Sc3MgC in #221 by DFT (LDA) => formation energy from the elements -0.34 eV atom⁻¹
Sr2CuBi in #225 by r2SCAN+rVV10 => magnetization M 0.00 Bohr magnetons per atom
SrW2O6 in #12 by r2SCAN+U, with HSE06's ε∞ => highest optical phonon frequency for q → 0 including the nonanalytic term 772 cm^-1, static birefringence 1.32
Lu3As2Se in #71 by r2SCAN+rVV10 => product of bulk resistivity and electron mean free path 21.4 10⁻¹⁶ Ω m², resistivity–mean free path product along the most favorable axis 20.0 10⁻¹⁶ Ω m², ρ × λ (worst-case axis) 23.4 10⁻¹⁶ Ω m², current spin polarization (I_maj − I_min)/(I_maj + I_min) 0.00 %
Heusler MgNi2Sb by DFT-r2SCAN => magnetization M 0.00 Bohr magnetons per atom
Ni2F5 in #15 by r2SCAN+U => largest local moment 1.71 Bohr magnetons, magnetization 0.00 T, energetic preference for ferromagnetism over the lowest-lying alternative ordering -6 meV per magnetic atom
Y2BiGaO5 in P-6m2 by DFT-r2SCAN => magnetization M 0.00 Bohr magnetons per atom
Y2Ni2O7 in #227 by HSEsol => theoretical band gap 1.93 eV